Simulation summary

rev-vdW-DF2 run on V2PSe2 (space group R-3m) finished: density ρ = 5.521 g/cm^3, average distance from each atom to its closest neighbor = 2.416 angstrom, lattice parameter a = 3.414 angstrom, unit-cell edge length c = 25.99 angstrom, average of the 6 shortest interatomic distances from the V site = 2.437 angstrom
DFT (r2SCAN) run on SrCd2YTe4 (space group Imma), Imma order with 46% unlike pairs finished: density ρ = 5.884 g/cm^3, average distance from each atom to its closest neighbor = 3.125 angstrom, lattice parameter a = 8.810 angstrom, b-axis length = 9.131 angstrom, unit-cell edge length c = 12.79 angstrom
hybrid DFT (HSE06) run on Cs₂Cu₂HfTe₄ (space group #21) finished: density ρ = 5.760 g/cm^3, average distance from each atom to its closest neighbor = 2.962 angstrom, lattice parameter a = 6.277 angstrom, b-axis length = 15.76 angstrom, unit-cell edge length c = 6.306 angstrom, average of the 4 shortest interatomic distances from the Hf site = 2.717 angstrom
DFT (r2SCAN) run on Sc₄Ni₃In (space group #166) finished: density ρ = 5.657 g/cm^3, average distance from each atom to its closest neighbor = 2.705 angstrom, lattice parameter a = 4.608 angstrom, unit-cell edge length c = 22.55 angstrom, average first-shell bond length around the Ni site = 2.950 angstrom
DFT (r2SCAN) run on Sr3Mo2Se7 (space group I4/mmm) finished: density ρ = 5.223 g/cm^3, average distance from each atom to its closest neighbor = 2.704 angstrom, lattice parameter a = 4.934 angstrom, unit-cell edge length c = 26.32 angstrom, average of the 5 shortest interatomic distances from the Mo site = 2.494 angstrom
DFT (r2SCAN) run on TiW (space group #123) finished: density ρ = 12.10 g/cm^3, average distance from each atom to its closest neighbor = 2.744 angstrom
DFT (r2SCAN) run on Cr4C3O (space group Cmmm) finished: density ρ = 5.863 g/cm^3, average distance from each atom to its closest neighbor = 2.065 angstrom, lattice parameter a = 5.904 angstrom, b-axis length = 8.474 angstrom, unit-cell edge length c = 2.944 angstrom, average of the 6 shortest interatomic distances from the Cr site = 2.096 angstrom
DFT (r2SCAN) run on Cd₂Al₃GaTe₈ (space group #5) finished: density ρ = 5.015 g/cm^3, average distance from each atom to its closest neighbor = 2.665 angstrom, lattice parameter a = 8.823 angstrom, b-axis length = 11.87 angstrom, unit-cell edge length c = 8.827 angstrom, angle β between the conventional lattice vectors a and c = 90.01 degrees
DFT (r2SCAN) run on CsCl-type cobalt monosilicide (space group #221), -1.6% uniaxial strain along [001] finished: density ρ = 6.897 g/cm^3, average distance from each atom to its closest neighbor = 2.388 angstrom, minimum first-shell coordination distance d_min of Co = 2.388 angstrom, first-shell Co bond distance (max.) = 2.388 angstrom, average transverse strain = 0.509 %; vs experimental value: unstrained CoSi (B20, P213): density = 6.5 g/cm³
DFT (r2SCAN) run on MgCd₂Zn₆ (space group #12) finished: density ρ = 6.950 g/cm^3, average distance from each atom to its closest neighbor = 2.651 angstrom, lattice parameter a = 7.499 angstrom, b-axis length = 4.976 angstrom, unit-cell edge length c = 8.455 angstrom, angle β between the conventional lattice vectors a and c = 103.7 degrees
DFT (r2SCAN) run on Tl2GaAl2N5 (space group I-4m2) finished: density ρ = 7.624 g/cm^3, average distance from each atom to its closest neighbor = 2.010 angstrom, lattice parameter a = 3.308 angstrom, unit-cell edge length c = 23.98 angstrom, average of the 4 shortest interatomic distances from the Tl site = 2.221 angstrom
HSE06+D3 run on Hf₂PtSe₆ (space group #148) finished: density ρ = 7.710 g/cm^3, average distance from each atom to its closest neighbor = 2.565 angstrom, lattice parameter a = 6.325 angstrom, unit-cell edge length c = 19.13 angstrom, average of the 6 shortest interatomic distances from the Pt site = 2.540 angstrom
DFT (r2SCAN) run on FePtCo₁₄ (space group #38) finished: density ρ = 10.01 g/cm^3, average distance from each atom to its closest neighbor = 2.467 angstrom, lattice parameter a = 8.179 angstrom, b-axis length = 5.022 angstrom, unit-cell edge length c = 8.693 angstrom, average of the 12 shortest interatomic distances from the Co site = 2.505 angstrom
DFT (r2SCAN) run on PtAg₃ (space group #194), started as Cmcm finished: density ρ = 11.78 g/cm^3, average distance from each atom to its closest neighbor = 2.673 angstrom, lattice parameter a = 4.546 angstrom, unit-cell edge length c = 8.173 angstrom, shortest Pt–X distance (X any atom) = 2.625 angstrom
DFT (PBEsol) run on MnNi₃Al₂ (space group #123) finished: density ρ = 6.708 g/cm^3, average distance from each atom to its closest neighbor = 2.476 angstrom, lattice parameter a = 2.867 angstrom, unit-cell edge length c = 8.584 angstrom, average first-shell bond length around the Ni site = 2.609 angstrom
DFT (PBEsol) run on LiLaTi2O6 (space group Amm2) finished: density ρ = 4.848 g/cm^3, average distance from each atom to its closest neighbor = 1.956 angstrom, lattice parameter a = 7.727 angstrom, b-axis length = 5.428 angstrom, unit-cell edge length c = 5.513 angstrom, average of the 12 shortest interatomic distances from the Li site = 2.770 angstrom
DFT (PBEsol) run on Mn₄Co₈SnPb₃ (space group #221), +1.6% uniaxial strain along [001] finished: density ρ = 11.07 g/cm^3, average distance from each atom to its closest neighbor = 2.574 angstrom, minimum first-shell coordination distance d_min of Co = 2.555 angstrom, first-shell Co bond distance (max.) = 3.084 angstrom, average transverse strain = -0.596 %
DFT (r2SCAN) run on Mn5Co (space group Amm2) finished: density ρ = 8.973 g/cm^3, average distance from each atom to its closest neighbor = 2.415 angstrom, lattice parameter a = 3.930 angstrom, b-axis length = 2.444 angstrom, unit-cell edge length c = 12.85 angstrom, average of the 12 shortest interatomic distances from the Co site = 2.438 angstrom
DFT (r2SCAN) run on Ru4Rh3 (space group I4/mmm) finished: density ρ = 12.38 g/cm^3, average distance from each atom to its closest neighbor = 2.658 angstrom, lattice parameter a = 2.681 angstrom, unit-cell edge length c = 26.61 angstrom, average of the 12 shortest interatomic distances from the Rh site = 2.696 angstrom
DFT (PBEsol) run on WPd₂Ag (space group #123), at 16 GPa finished: density ρ = 14.48 g/cm^3, average distance from each atom to its closest neighbor = 2.679 angstrom, average of the 12 shortest interatomic distances from the W site = 2.782 angstrom
DFT (r2SCAN) run on ScNi5In2 (space group I4/mmm) finished: density ρ = 8.489 g/cm^3, average distance from each atom to its closest neighbor = 2.601 angstrom, lattice parameter a = 4.074 angstrom, unit-cell edge length c = 13.39 angstrom, average of the 12 shortest interatomic distances from the Ni site = 2.712 angstrom
hybrid DFT (HSE06) run on InGa₃Al₄As₈ (space group #160) finished: density ρ = 4.549 g/cm^3, average distance from each atom to its closest neighbor = 2.465 angstrom, lattice parameter a = 4.051 angstrom, unit-cell edge length c = 79.46 angstrom, average of the 4 shortest interatomic distances from the As site = 2.482 angstrom
DFT (r2SCAN) run on Al₃B₃N₄As₂ (space group #156) finished: density ρ = 3.969 g/cm^3, average distance from each atom to its closest neighbor = 1.816 angstrom, lattice parameter a = 2.913 angstrom, unit-cell edge length c = 18.18 angstrom, average first-shell bond length around the N site = 1.755 angstrom
DFT (r2SCAN) run on Ca₂TaPt₄Si₃ (space group #115) finished: density ρ = 10.38 g/cm^3, average distance from each atom to its closest neighbor = 2.589 angstrom, lattice parameter a = 4.136 angstrom, unit-cell edge length c = 10.53 angstrom, average first-shell bond length around the Pt site = 2.505 angstrom